compound & symmetry & method & result \\
\hline
Ni$_8$MnMg$_3$ & R3m, No. 160 & DFT (r2SCAN) & shortest Ni–Ni bond length 2.36 Å; closest Mg–Ni contact distance 2.74 Å; closest Mn–Ni contact distance 2.75 Å \\
InRhCoZr & F$\bar{4}$3m, No. 216 & DFT (r2SCAN) & closest Co–In contact distance 2.77 Å; closest Zr–Co contact distance 2.77 Å; closest Zr–Rh contact distance 2.77 Å \\
Mo3Cr5 & Cmmm & DFT (r2SCAN) & closest Mo–Cr contact distance 2.58 Å; shortest Cr–Cr bond length 2.61 Å \\
Al$_4$RhCeSi$_2$ & P4/mmm, No. 123 & DFT (r2SCAN) & shortest Si–Si bond length 2.29 Å; closest Rh–Al contact distance 2.50 Å; closest Ce–Si contact distance 3.20 Å \\
Ga$_3$AuPd$_4$Sr$_2$ & P$\bar{4}$m2, No. 115 & DFT (r2SCAN) & closest Pd–Ga contact distance 2.46 Å; closest Pd–Au contact distance 2.68 Å; closest Sr–Pd contact distance 3.30 Å \\
Bi$_4$Pd$_8$Se & Pmm2, No. 25 & DFT (r2SCAN) & closest Pd–Se contact distance 2.51 Å; closest Pd–Bi contact distance 2.80 Å; shortest Pd–Pd bond length 2.86 Å \\
PrPdSi & P21/c & DFT (r2SCAN) & shortest Si–Si bond length 2.37 Å; closest Pd–Si contact distance 2.44 Å; closest Pr–Pd contact distance 3.01 Å \\
Ag$_2$CaSe$_2$ & P$\bar{3}$m1, No. 164 & DFT (r2SCAN) & closest Ag–Se contact distance 2.75 Å; closest Ca–Se contact distance 2.97 Å \\
VBr2Cl & Cmcm & r²SCAN+U+rVV10 & closest V–Cl contact distance 2.40 Å; closest V–Br contact distance 2.54 Å \\
KBa4Np3O12 & R-3 & r²SCAN+U & closest Np–O contact distance 1.97 Å; closest K–O contact distance 2.52 Å; closest Ba–O contact distance 2.69 Å \\
SnRhCa$_2$Ge & C2/m, No. 12 & DFT (r2SCAN) & closest Rh–Ge contact distance 2.45 Å; closest Rh–Sn contact distance 2.78 Å; closest Ca–Ge contact distance 3.00 Å; closest Ca–Rh contact distance 3.04 Å \\
Zn$_9$Au$_4$Ag$_2$ & P$\bar{3}$m1, No. 164 & DFT (r2SCAN) & closest Au–Zn contact distance 2.55 Å; shortest Zn–Zn bond length 2.59 Å; closest Ag–Zn contact distance 2.70 Å \\